DFT results

Formula	Symmetry	Functional	Remark	Mean electronic relative permittivity	Long-wavelength refractive index (mean over directions)
Fr3CsPt2H4	Amm2	DFT-PBEsol	-	5.639	2.375
Sc2GeS4	C2/m	DFT-PBEsol	doubtful	11.17	3.343
Pb3CdSe2STe	Cm	DFT-PBEsol	doubtful	13.48	3.672
BiLaLi2Se4	P2/m	SOGGA	-	9.204	3.034